Computed values

Within HSE06, a nitrogen interstitial in alpha-Al$_2$O$_3$ in R-3c (charge +1, spin 1, about C1 symmetry, nucleus: Al with 6 O at 1.79 to 1.99 Å, 2.4 Å from the atom with the most spin) (remark: a lower, rearranged state exists; the ground state is unsure; the isotropic part lacks core polarization) is found to have a smallest-magnitude principal component of A(²⁷Al) of 8.75 MHz, an aluminum-27 A-tensor principal value ranked second by magnitude of 9.01 MHz and a principal ²⁷Al hyperfine coupling of largest magnitude of 15.2 MHz.
Cl on N's site in wurtzite AlN in P63mc (charge +1, spin 1/2, about Cs symmetry, nucleus: Al with 3 N at 1.85 to 1.87 Å, 1 Cl at 2.46 Å and 2 Al at 2.59 to 2.60 Å, with the most spin) was studied in HSE06 (remark: the isotropic part lacks core polarization), where its smallest-magnitude principal component of A(²⁷Al) equals 247 MHz, its aluminum-27 A-tensor principal value ranked second by magnitude equals 247 MHz and its principal ²⁷Al hyperfine coupling of largest magnitude equals 352 MHz.